Calculated properties

Within r2SCAN+rVV10, MoCl5 adsorbed on the clean β-Ga2O3(010) surface (coverage 0.73 per nm², intact) (remark: partly dissociated, with a bond stretched by over 18%; the gap nearly closes, so it's sensitive to the cell and method; the surface is metastable, as it has a lower form; at best metastable, as a reacted form is lower in r2SCAN+rVV10; a bond of the surface opens) is found to have a shortest bond from adsorbate Cl to surface Ga of 2.20 Å, a shortest bond from adsorbate Mo to surface O of 1.80 Å and a largest change in Mo-Cl bond length on adsorption of 0.401 Å.